DFT results

r2SCAN run on cubic TiRuNiAl (F-43m), using the TiFeNiAl cell parameters finished: mean distance to the closest neighbouring atom = 2.528 Å, average distance from the Ru site to its 8 nearest neighbors = 2.528 Å
HSE06 run on orthorhombic Bi4Se3O4 (Amm2), -3.6% biaxial (010) strain at constant perpendicular cell length finished: mean distance to the closest neighbouring atom = 2.370 Å, min. O–1NN distance = 2.231 Å, largest O–ligand distance in the first coordination shell = 2.359 Å
r2SCAN run on tetragonal AuAlSe2 (P42/m), using the AgAlSe2 cell parameters finished: mean distance to the closest neighbouring atom = 2.426 Å, average distance from the Au site to its 2 nearest neighbors = 2.437 Å
r2SCAN run on trigonal Sr2PI (P-3m1), using the Ba2PI cell parameters finished: mean distance to the closest neighbouring atom = 3.295 Å, average distance from the Sr site to its 3 nearest neighbors = 3.112 Å
r2SCAN run on SrB2C2 (I4/mcm), on the lattice of CaB2C2 finished: mean distance to the closest neighbouring atom = 1.774 Å, average distance from the Sr site to its 16 nearest neighbors = 2.753 Å
r2SCAN run on tetragonal B4P2AsSb (P-4m2), -4.5% strain along [001], no Poisson relaxation finished: mean distance to the closest neighbouring atom = 2.006 Å, min. B–1NN distance = 1.967 Å, largest B–ligand distance in the first coordination shell = 2.170 Å
r2SCAN run on orthorhombic NiP2 (Pnnm), using the NiAs2 cell parameters finished: mean distance to the closest neighbouring atom = 2.297 Å, average distance from the P site to its 4 nearest neighbors = 2.362 Å
r2SCAN run on tetragonal Pd4Zn2AgSn (P4/mmm), using the Pd4Zn2InSn cell parameters finished: mean distance to the closest neighbouring atom = 2.729 Å, average distance from the Ag site to its 8 nearest neighbors = 2.763 Å
r2SCAN run on tetragonal K2ZnGeO4 (I-4), using the K2CdGeO4 cell parameters finished: mean distance to the closest neighbouring atom = 2.082 Å, average distance from the Zn site to its 4 nearest neighbors = 1.997 Å
r2SCAN run on tetragonal YFe2P2 (I4/mmm), using the YRu2P2 cell parameters finished: mean distance to the closest neighbouring atom = 2.446 Å, average distance from the Fe site to its 4 nearest neighbors = 2.276 Å
HSE06 run on tetragonal CaBe2PAs (I4mm), using the SrBe2PAs cell parameters finished: mean distance to the closest neighbouring atom = 2.455 Å, average distance from the Ca site to its 20 nearest neighbors = 3.497 Å
PBEsol run on hexagonal CaAg2Ga3 (P6/mmm), using the CaCu2Ga3 cell parameters finished: mean distance to the closest neighbouring atom = 2.616 Å, average distance from the Ag site to its 6 nearest neighbors = 2.525 Å